Q: What does DFT (PBEsol) give for In diffusion within the Σ5 symmetric tilt grain boundary with (310) boundary plane and [001] tilt axis in fcc Cu (remark: the same calculation in r2SCAN missed its lab check)?
A: The activation energy including any defect formation (along [001]) is 1.62 eV, the activation energy including any defect formation (along [1-30]) is 1.72 eV, the activation energy in the easiest direction minus the bulk's is -0.18 eV and the activation energy in the easiest direction minus the bulk's, plus the segregation energy is -1.25 eV.

Task: estimate the DFT (PBEsol) result for O diffusion along the Σ5(210)[001] symmetric tilt GB in bcc Mo (remark: the same calculation in r2SCAN missed its lab check).
Answer: activation energy including any defect formation (along [001]) 0.78 eV and activation energy including any defect formation (along [1-20]) 1.69 eV